Calculated properties

[rev-vdW-DF2] Al4N2PSb in No. 8: E_form = -0.2 eV per atom
[SevenNet-l3i5 (machine-learned potential)] Mn3S2Te in P63mc: E_form = -0.4 eV per atom